Calculated properties

DFT (PBE) predicts that rhombohedral Hf2MgO6Zn in #146 has a mh* (harmonic average over directions) of 1.666 m0, a VRH shear modulus G of 83.21 GPa, a polycrystalline Young's modulus (Hill) of 214.7 GPa, a maximum zone-centre phonon frequency ω_max of the modelled cell of 735.8 1/cm, an E_mix (ref. ZnHfO3 and MgHfO3, both R3c) of -0.200 meV per atom and a Poisson's ratio (Voigt–Reuss–Hill average) of 0.290.
DFT (PBEsol) gives a sheet of PbS a mh* (harmonic average over directions) of 0.296 m0.
PBE+D3(BJ) gives 2H-SSeW a mh* (harmonic average over directions) of 0.714 m0.
PBE+D3(BJ) gives rhombohedral BiBr6Sb in #146 a mh* (harmonic average over directions) of 6.088 m0, a VRH shear modulus G of 5.81 GPa, a polycrystalline Young's modulus (Hill) of 14.86 GPa, an elastic constant C11 of 23.54 GPa and an elastic constant C12 of 9.79 GPa.
r2SCAN+D3(BJ) predicts that tetradymite-type Bi2SeTe2 has a mh* (harmonic average over directions) of 0.180 m0.
r2SCAN+rVV10 gives monoclinic Ge2P3Si in #8 a mh* (harmonic average over directions) of 0.263 m0.
DFT (PBE) predicts that Al3InGa2As6 in P1 has a mh* (harmonic average over directions) of 0.158 m0 and an E_mix (ref. In2GaAs3 and Al2GaAs3, both Cm) of 4.570 meV per atom.
DFT (PBEsol) gives orthorhombic La4MgO8Zn in #65 (remark: doubtful) a mh* (harmonic average over directions) of 1.711 m0.